DFT results

When tricarbonyl(trimethylenemethane)ruthenium adsorbed on a full inhibitor layer of phenylphosphonic acid (bound by PhPO3H2 + OH* → PC6H6O3* + H2O; 3.4 per nm²), less one molecule per cell, on amorphous SiO2 with 4.1 OH per 100 Å² of surface (1.45 nm² cell) is calculated with ωB97M-V//r2SCAN+rVV10 (remark: not checked against measurements; one patch of a glass that a learned potential made; the slab has a lower form), the adsorption energy for molecular (undissociated) adsorption, negative if favourable is -0.88 eV.
We ran r2SCAN+rVV10 on the reaction [C2H3O2]* + Ru(acac)2(CO)2 → [C2H3O2]Ru(acac)2(CO)* + CO (Ru(acac)2(CO)2 = bis(acetylacetonato)dicarbonylruthenium) at a full inhibitor layer of acetic acid (bound by AcOH → C2H3O2* + ½ H2; 7.6 per nm²) on clean Ru(0001) surface (1.57 nm² cell) (remark: not checked against measurements; a higher saddle may lie on the way; from a constrained structure, not a true saddle) and found that its transition-state energy relative to the separated reactants is 2.36 eV and its activation energy from the adsorbed state is 2.90 eV.
We ran transition-state theory on r2SCAN+rVV10 (no better than guessing on published processes) on the initial uptake of Si3H8 with no inhibitor on Si(110) with one H on each top Si atom versus amorphous SiO2 with 4.1 OH per nm² (precursor at 10 Pa) (remark: this method missed its lab check on sticking probabilities; first steps on ideal surfaces, not a film's selectivity; one patch of a glass that a learned potential made; the slab has a lower form; this approach missed its lab check on selectivity) and found that its base-10 logarithm of the uptake rate on H-passivated Si(110) divided by that on SiO2 at 400 °C is -7.8, its base-10 logarithm of the uptake rate on H-passivated Si(110) divided by that on SiO2 at 500 °C is -6.7 and its base-10 logarithm of the uptake rate on H-passivated Si(110) divided by that on SiO2 at 600 °C is -5.9.
We ran transition-state theory on r2SCAN+rVV10 on the reaction [C4H7O]* + MoO2Cl2 → Cl* + [C4H7O]MoO2Cl* at a full inhibitor layer of butanal (bound by butanal → C4H7O* + ½ H2; 5.6 per nm²) on bare TiN(100) (1.78 nm² cell, gas at 10 Pa) (remark: not checked against measurements; from a constrained structure, not a true saddle; the top may be a constrained point on the way into the layer; with estimated vibrations) and found that its log10(net TOF / s⁻¹) at 250 °C, without competing reactions is -6.6 and its log10(net TOF / s⁻¹) at 400 °C, without competing reactions is -5.5.
We ran transition-state theory on HSE06-D3(BJ)//r2SCAN+rVV10 on H2 adsorbed on Si(100)-(2×1), with one H on each dimer atom, carrying the product of Si-H* + Ru(C6H6)(chd) → Si-Ru(C6H6)(chd·H)* (1.18 nm² cell, gas at 10 Pa) (remark: not checked against measurements) and found that its log10 of the fractional coverage of physisorbed or chemisorbed intact molecules in equilibrium with the gas at 250 °C, not counting reactions is -7.0.
We ran transition-state theory on r2SCAN+rVV10 on the reaction Ru(tmm)(CO)3 → Ru(CO)3* + tmm* (Ru(tmm)(CO)3 = tricarbonyl(trimethylenemethane)ruthenium) at a full inhibitor layer of p-toluidine (bound by toluidine → C7H8N* + ½ H2; 4.0 per nm²) on clean Cu(111) surface (1.48 nm² cell, gas at 10 Pa) (remark: not checked against measurements; a surface atom is drawn up, over an unknown barrier; from a constrained structure, not a true saddle; its electronic state is in doubt; with estimated vibrations) and found that its log10(A / s⁻¹) for the reaction from the adsorbed state at 250 °C is 13.3 and its lg(k/s⁻¹) for the reaction starting from the adsorbed state, 250 °C is -25.3.
We ran r2SCAN+rVV10 on (cyclopentadienyl)tris(dimethylamido)hafnium adsorbed on a full inhibitor layer of butanethiol (bound by BuSH → C4H9S* + ½ H2; 6.1 per nm²), less one molecule per cell, on bare W(110) (1.48 nm² cell) (remark: the reference layer relaxed to a lower form) and found that its shortest C–H distance between the molecule and an inhibitor (C in the molecule, H in the inhibitor) is 2.63 Å, its z(Hf, precursor) − z(top heavy atom, undisturbed layer) is 3.3 Å and its q_Bader of the adsorbed molecule is 0.01 e.
We ran r2SCAN+rVV10 on the reaction [C4H9O3P]H* + Ru(EtCp)2 → [C4H9O3P]Ru(EtCp)* + EtCpH (Ru(EtCp)2 = bis(ethylcyclopentadienyl)ruthenium) at a full inhibitor layer of butylphosphonic acid (bound by BuPO3H2 → PC4H10O3* + H*; 2.8 per nm²) on native cobalt oxide, modelled as wurtzite CoO(0001) with 5.7 bridging OH/nm² (1.40 nm² cell) (remark: not checked against measurements) and found that its E(adsorbed products) − E(separated reactants) is 0.30 eV.